DFT-HSE06 predicts that a (10-10) slab of Ca-Mg-Cu compound CaMgCu (P-62m, no. 189) (6.5 Å film) has a vacuum work function of 2.81 eV.

DFT (LDA) predicts that a slab model of the (110) surface of Hf-Pt-Au compound HfPt2Au (about 12 Å thick) has a vacuum work function of 5.14 eV.

WC predicts that the L12 Ni3Ge(311) surface (6.4 Å film) has a vacuum work function of 4.47 eV.

MS-PBEl gives a (11-20) slab of strontium magnesium zinc silicide SrMgZn2Si2 (P-3m1, no. 164) (8.4 Å film) a vacuum work function of 3.19 eV.

WC predicts that a (100) slab of vanadium oxide VO (P4/nmm, no. 129) (12.6 Å film) has a vacuum work function of 3.14 eV.

rMS-RPBEl gives a (100) slab of Lu-Au-In compound Lu2Au2In (P4/mbm, no. 127) (11.6 Å film) a vacuum work function of 3.48 eV.

r2SCAN+SOC gives the (001) surface of CrB-type SrGe (Cmcm) (14.5 Å film) (remark: doubtful) a vacuum work function of 2.86 eV.

DFT (LDA) gives a neutral C vacancy in a sheet of CBiO3 (40-atom cell) (remark: doubtful) a vacuum work function of 5.19 eV.

DFT-PBEsol gives a (100) slab of Nb-W-Mo compound Nb2WMo4 (Fmm2, no. 42) (4.7 Å film) a vacuum work function of 4.01 eV.

DFT-r2SCAN gives a (110) slab of Ti-Nb-Co compound Ti5NbCo4 (P4/mmm, no. 123) (6.3 Å film) (remark: doubtful) a vacuum work function of 4.16 eV.

AM05 predicts that a (11-20) slab of Ti-Nb-Ru compound TiNb2Ru3 (P-3m1, no. 164) (8.8 Å film) has a vacuum work function of 4.02 eV.

vdW-DF2 gives the half-Heusler MgPdSb(110) surface (F-43m, no. 216) (15.5 Å film) a vacuum work function of 4.35 eV.

EV93 predicts that a (0001) slab of Sc-Pt-Ag compound Sc4Pt2Ag (R-3m, no. 166) (14.8 Å film) has a vacuum work function of 2.33 eV.

rVV10 gives a freestanding sheet of Hf2TiSe4Te2 (Cm, no. 8) (1 layer) a vacuum work function of 5.11 eV.

DFT-PBEsol gives a (001) slab of Hf-Co-Al compound HfCoAl2 (Cmcm, no. 63) (13.2 Å film) a vacuum work function of 4.00 eV.

WC gives the (100) surface of Zr2Rh2Ag (P4/mbm) (3.7 Å film) a vacuum work function of 3.97 eV.